DFT results

hexagonal HoSeH [No. 187]
functional: PBEsol
remark: not the ground state
volume: 16 Å³/atom

W2Co3PtNi2 [Pmm2], -0.75% uniaxial strain along [001]
functional: N12
volume: 12 Å³/atom

orthorhombic Al₃BAs₃Sb [No. 38]
functional: r2SCAN
volume: 22 Å³/atom

Cu2HgPbS3Se [P1], P1 order with 67% unlike pairs
functional: PBEsol
volume: 22 Å³/atom

orthorhombic TaNb₂VN₄ [No. 25], +3% biaxial strain parallel to (001)
functional: PBEsol
volume: 11 Å³/atom

rhombohedral Ga₅P₂As₂Sb [No. 160]
functional: PBEsol
volume: 23 Å³/atom

UCuAs2 [P4/nmm], +1% biaxial strain in the (001) plane
functional: MACE-MPA-0 (machine-learned potential)
volume: 19 Å³/atom

orthorhombic RuGa₂ [No. 70]
functional: r2SCAN
volume: 14 Å³/atom

orthorhombic Al₅N₃PAs [No. 44]
functional: PET-OMat-S (machine-learned potential)
volume: 14 Å³/atom

Ga4Al2As3Sb3 [P3m1]
functional: r²SCAN+D3(BJ)
volume: 26 Å³/atom

rhombohedral Hf₂Ga₂C [No. 166]
functional: PBEsol
volume: 17 Å³/atom

orthorhombic ordered Ag₂In₀.₅Ga₀.₅ [No. 63], -1% biaxial strain parallel to (100)
functional: PET-OMAD-S (machine-learned potential)
volume: 17 Å³/atom

Fe5Ge [P-3m1], +1% biaxial strain in the (11-20) plane
functional: PBEsol
volume: 11 Å³/atom

Rh2TiGe [Fm-3m]
functional: PBEsol+SOC
volume: 14 Å³/atom

cubic Rb₂UBr₆ [No. 225]
functional: r2SCAN
volume: 37 Å³/atom

Ga3Al3P4N2 [P3m1], -3.6% biaxial strain in the (11-20) plane
functional: PET-OMat-S+D3(BJ) (machine-learned potential)
volume: 16 Å³/atom

tetragonal Sr₂IrCoSi₂ [No. 115]
functional: SevenNet-0 (machine-learned potential)
remark: doubtful: it relaxed to a cell whose proportions differ from the given one's by over 8%
volume: 23 Å³/atom

tetragonal Ba₃LaZn₄ [No. 123]
functional: r2SCAN
volume: 32 Å³/atom

cubic SrCaY₄O₈ [No. 216], -0.8% biaxial strain parallel to (001)
functional: PET-MAD-S 1.6 (machine-learned potential)
volume: 16 Å³/atom

Pb3CdSeTe3 [Cm], +2% biaxial strain in the (001) plane
functional: r2SCAN
volume: 33 Å³/atom

orthorhombic SbNO [No. 24], uniaxial strain ε = -4.5% along [001]
functional: PET-MAD-S 1.6 (machine-learned potential)
volume: 20 Å³/atom

Rh3AgCu2Al2 [Pmmm]
functional: LDA
volume: 13 Å³/atom

rhombohedral ordered Hg₀.₂Cd₀.₈Te [No. 160]
functional: LDA
volume: 34 Å³/atom

rhombohedral NaRhS₂ [No. 160]
functional: PET-OMAD-S (machine-learned potential)
volume: 18 Å³/atom